DFT results

* orthorhombic RhRu2LaB2 in No. 65: r2SCAN mean Bader charge (La) 1.41 e, mean Bader charge (Ru) -0.26 e, mean Bader charge (Rh) -0.39 e, mean Bader charge (B) -0.25 e
* SrFeF5 in C2/c: r²SCAN+U nearest neighbours (Fe–F) 1.88 Å, nearest neighbours (Sr–F) 2.38 Å